RPBE run on coherent Zn/TiN(100) film-substrate system, with Zn strained to the bare substrate (remark: the same calculation in r2SCAN+rVV10 missed its lab check on wetting; a layer relaxed to another structure in this method) finished: energy per atom to add monolayer 2 from the unstrained bulk metal = 0.12 eV, energy per atom to add monolayer 3 from the unstrained bulk metal = 0.02 eV
r²SCAN+rVV10 run on pseudomorphic W film on V(110) (remark: this method missed its lab check on wetting; the slab's magnetism may be an artefact) finished: energy per atom to add monolayer 2 from the unstrained bulk metal = 0.33 eV, energy per atom to add monolayer 3 from the unstrained bulk metal = 0.28 eV, energy per atom to bury the first monolayer under the substrate's top layer = -0.08 eV
rev-vdW-DF2 run on coherent Pb/TaC(100) film-substrate system, with Pb strained to the bare substrate (remark: the same calculation in r2SCAN+rVV10 missed its lab check on wetting; a layer relaxed to another structure in this method) finished: energy per atom to add monolayer 2 from the unstrained bulk metal = 0.16 eV, energy per atom to add monolayer 3 from the unstrained bulk metal = 0.11 eV
GGA-PBEsol run on pseudomorphic Nb film on Re(0001) (remark: the same calculation in r2SCAN+rVV10 missed its lab check on wetting; a layer relaxed to another structure in this method) finished: energy per atom to add monolayer 2 from the unstrained bulk metal = 0.27 eV, energy per atom to add monolayer 3 from the unstrained bulk metal = 0.26 eV
rev-vdW-DF2 run on pseudomorphic Zn film on Ag(110) (remark: the same calculation in r2SCAN+rVV10 missed its lab check on wetting; two layers have merged into one denser, buckled layer) finished: energy per atom to add monolayer 2 from the unstrained bulk metal = 0.10 eV, energy per atom to add monolayer 3 from the unstrained bulk metal = -0.18 eV
r²SCAN+rVV10 run on pseudomorphic Cu film on Ni(111) (remark: this method missed its lab check on wetting; the program warned about an electronic state) finished: energy per atom to add monolayer 2 from the unstrained bulk metal = 0.01 eV, energy per atom to add monolayer 3 from the unstrained bulk metal = 0.00 eV
GGA-PBEsol run on pseudomorphic Os on Ni(110) (remark: the same calculation in r2SCAN+rVV10 missed its lab check on wetting) finished: energy per atom to add monolayer 2 from the unstrained bulk metal = 0.74 eV
r²SCAN+rVV10 run on pseudomorphic Zn film on V(110) (remark: this method missed its lab check on wetting; the slab's magnetism may be an artefact) finished: energy per atom to add monolayer 2 from the unstrained bulk metal = -0.11 eV, energy per atom to add monolayer 3 from the unstrained bulk metal = 0.00 eV, energy per atom to bury the first monolayer under the substrate's top layer = 0.87 eV